Calculated properties

r2SCAN+rVV10 gives the reaction PH3(g) → PH2* + H* (dissociative adsorption; PH2 goes to the Ge atom and H to the P atom) at the two atoms of one dimer (bare Ge and bare P) on bare germanium (001) wafer surface, 2×1 reconstructed (2.56 nm² cell) a zero-point correction to the transition-state energy (relative to the separated reactants) of -0.02 eV and a zero-point correction to the reaction energy (from the separated reactants to the product) of 0.07 eV.
r2SCAN+rVV10 gives the reaction O-H* + Ru(EtCp)2 → O-Ru(EtCp)* + EtCpH (Ru(EtCp)2 = bis(ethylcyclopentadienyl)ruthenium) on hydroxylated m-ZrO2(-111) with 4.5 × 10¹⁴ bridging OH/cm² (1.33 nm² cell) a zero-point correction to the transition-state energy (relative to the separated reactants) of -0.03 eV.
r2SCAN+rVV10 predicts that the reaction P=O + NH3 → P(NH2)-OH of one molecule with one P=O bond in PSG with a cation fraction P/(P + Si) of 1/9 (model Si32P4O74) (at one 1.46 Å bond picked as typical, with the attacked P bonded to O at 1.46, O at 1.55, O at 1.57 and O at 1.58 Å, and the double bond's O to 1 P) (remark: the glass is a bond-switching model) has a zero-point correction to the transition-state energy (relative to the free gas and the empty glass) of 0.01 eV and a zero-point correction to the reaction energy (from the free gas and the empty glass) of 0.14 eV.
r2SCAN+rVV10 predicts that the reaction P-O + HF → P-F + H-O of one molecule with one P-O bond in borophosphosilicate glass (BPSG) with 3 B and 2 P atoms per 14 Si atoms (Si28B6P4O75 cell) (at one 1.56 Å bond picked for a low transition state, with the attacked P bonded to 4 O, and the leaving O to 1 P and 1 Si at an angle of 147° to the bond) (remark: the glass is a bond-switching model; other bonds change too; the highest of 3 saddles; the H passes by way of another atom; a higher saddle may lie on the way) has a zero-point correction to the transition-state energy (relative to the free gas and the empty glass) of 0.04 eV.
r2SCAN+rVV10 predicts that the reaction O-AlMe2* + O3 → O-AlMe(OOOMe)* (oxidant's insertion; following O-H* + AlMe3 → O-AlMe2* + CH4; the grafted Al is bonded to one O and one OH of the surface) on OH-terminated α-Al2O3(0001) with a bridging-OH coverage of 15.3 per nm² (1.37 nm² cell) (remark: its electronic state is in doubt) has a zero-point correction to the transition-state energy (relative to the separated reactants) of 0.01 eV.
r2SCAN+rVV10 predicts that the reaction C5H14NSi* + H2O → SiMe3(NMe2) + OH* at a full inhibitor layer of (dimethylamino)trimethylsilane (bound by SiMe3(NMe2) → SiC5H14N* + ½ H2; 1.9 per nm²) on clean Ru(0001) (1.57 nm² cell) has a zero-point correction to the transition-state energy (relative to the separated reactants) of -0.07 eV.
r2SCAN+rVV10 predicts that the reaction C4H9S* + H2 → BuSH + H* at a full inhibitor layer of butanethiol (bound by BuSH + OH* → C4H9S* + H2O; 3.3 per nm²) on a-HfO2 with a surface OH coverage of 6.7 per nm² (1.19 nm² cell) (remark: one patch of a glass that a learned potential made) has a zero-point correction to the transition-state energy (relative to the separated reactants) of 0.09 eV.
r2SCAN+rVV10 predicts that the reaction Ga-O + H2O → Ga-OH + H-O of one molecule with one Ga-O bond in a-Ga2O3 (at one 1.82 Å bond picked as typical, with the attacked Ga bonded to 4 O, and the leaving O to 3 Ga at angles of 119° and 133° to the bond) (remark: a learned potential made the glass; other bonds change too; the attacked bond doesn't fully break) has a zero-point correction to the transition-state energy (relative to the free gas and the empty glass) of 0.07 eV and a zero-point correction to the reaction energy (from the free gas and the empty glass) of 0.12 eV.